Simulation summary

Boltzmann equation in r2SCAN+U predicts that Fe1 Nd3 O6 (Cmc2₁) (remark: without scattering by spins) has a ratio of the best direction's lattice thermal conductivity to the worst's at 600 K by the Boltzmann equation in r2SCAN+U of 1.44, a lattice thermal conductivity in its worst direction at 600 K by the Boltzmann equation in r2SCAN+U of 2.00 W/(m K) and a mean lattice thermal conductivity in r2SCAN+U at 600 K of 2.37 W/(m K). Boltzmann equation in r2SCAN+U gives orthorhombic perovskite samarium ferrite (remark: without scattering by spins) a ratio of the best direction's lattice thermal conductivity to the worst's at 600 K by the Boltzmann equation in r2SCAN+U of 1.15, a lattice thermal conductivity in its worst direction at 600 K by the Boltzmann equation in r2SCAN+U of 2.92 W/(m K) and a mean lattice thermal conductivity in r2SCAN+U at 600 K of 3.17 W/(m K).